First-principles data

AsCs2K (space group P63/mmc, #194); r2SCAN+rVV10; volumetric mass density 3.68 g/cm3; energy above the convex hull of competing phases -6 meV atom⁻¹; cohesive energy (E_coh) 1.86 eV atom⁻¹
BrNbO2 (space group Ama2, #40); r2SCAN+rVV10; volumetric mass density 4.40 g/cm3; energy above the convex hull of competing phases 35 meV atom⁻¹; cohesive energy (E_coh) 5.83 eV atom⁻¹
DyLiPb2 (space group P4/mmm, #123); r²SCAN; volumetric mass density 9.62 g/cm3; energy above the convex hull of competing phases 90 meV atom⁻¹; density of states at the Fermi level 0.55 per eV per atom
AgBr2Cs (space group Cmcm, #63); r2SCAN+rVV10; volumetric mass density 5.04 g/cm3; energy above the convex hull of competing phases -6 meV atom⁻¹; cohesive energy (E_coh) 2.98 eV atom⁻¹
GeLi2S3 (space group Cmc21, #36); r²SCAN; volumetric mass density 2.48 g/cm3; energy above the convex hull of competing phases -20 meV atom⁻¹; cohesive energy (E_coh) 3.68 eV atom⁻¹
Cl3Zr (space group P63/mcm, #193); PBE; volumetric mass density 2.39 g/cm3; energy above the convex hull of competing phases -6 meV atom⁻¹; cohesive energy (E_coh) 4.44 eV atom⁻¹; density of states at the Fermi level 0.22 per eV per atom; vs expt.: Cl3Zr (phase not stated): density 3 g/cm³ (291 K)
Ag2CaGe2Mg4 (space group P4/mmm, #123); r²SCAN; volumetric mass density 4.52 g/cm3; energy above the convex hull of competing phases 53 meV atom⁻¹; cohesive energy (E_coh) 2.83 eV atom⁻¹; density of states at the Fermi level 0.25 per eV per atom
CsAc2CuTeSe3 (space group Cmcm); r²SCAN; volumetric mass density 6.07 g/cm3; energy above the convex hull of competing phases 27 meV atom⁻¹; cohesive energy (E_coh) 4.44 eV atom⁻¹
BeRe3Si2Ti3 (space group P-62m, #189); PBE; volumetric mass density 10.17 g/cm3; energy above the convex hull of competing phases 6 meV atom⁻¹; cohesive energy (E_coh) 6.41 eV atom⁻¹; density of states at the Fermi level 0.58 per eV per atom
marcasite-type OsP2; r²SCAN; volumetric mass density 9.44 g/cm3; energy above the convex hull of competing phases -129 meV atom⁻¹; cohesive energy (E_coh) 5.57 eV atom⁻¹; vs expt.: density 9.47 g/cm³ (orthorhombic)
AlF6LiNa2 (space group P-1, #2); r2SCAN+rVV10; volumetric mass density 2.86 g/cm3; cohesive energy (E_coh) 4.73 eV atom⁻¹
GeNi3Ti2 (space group P63/mmc, #194); r²SCAN; volumetric mass density 7.45 g/cm3; energy above the convex hull of competing phases 87 meV atom⁻¹; cohesive energy (E_coh) 5.05 eV atom⁻¹; density of states at the Fermi level 0.88 per eV per atom
Au3K3P2 (space group R-3m, #166); r²SCAN; volumetric mass density 5.95 g/cm3; energy above the convex hull of competing phases -42 meV atom⁻¹; cohesive energy (E_coh) 3.03 eV atom⁻¹
zinc-blende CdTe; r²SCAN; volumetric mass density 5.66 g/cm3; energy above the convex hull of competing phases -336 meV atom⁻¹; cohesive energy (E_coh) 2.24 eV atom⁻¹; vs expt.: density 5.85 g/cm³ (300 K), cohesive energy 2.06 eV per atom (heats of formation)
Br6Cs2InSc (space group Fm-3m, #225); r2SCAN+rVV10; volumetric mass density 4.04 g/cm3; energy above the convex hull of competing phases 39 meV atom⁻¹; cohesive energy (E_coh) 3.51 eV atom⁻¹
HBO2 (space group R3); r2SCAN+rVV10; volumetric mass density 2.50 g/cm3; energy above the convex hull of competing phases 22 meV atom⁻¹; cohesive energy (E_coh) 5.60 eV atom⁻¹; vs expt.: HBO2 (cubic, P-43n): density 2.487 g/cm³ (single crystal)